DFT results

Q: What does PBEsol on HSE06 geometries give for Ni at the Mg position (Ni_Mg) in MgO (charge -1, spin 1/2, about D2h symmetry, nucleus: Ni with 6 O at 2.15 to 2.26 Å, part of the defect and with the most spin) (remark: not checked against measurements; not a gapped ground state in this method)?
A: The quadrupole coupling eQVzz/h of ⁶¹Ni is 58.9 MHz.

Task: estimate the DD-PBE0 on HSE06 geometries result for Ni on Sn's site in rutile SnO2 (space group P42/mnm) (charge +1, spin 1/2, about C2v symmetry, nucleus: Ni with 6 O at 1.85 to 1.93 Å, part of the defect, 1.93 Å from the atom with the most spin) (remark: not checked against measurements).
Answer: quadrupole coupling eQVzz/h of ⁶¹Ni -10.1 MHz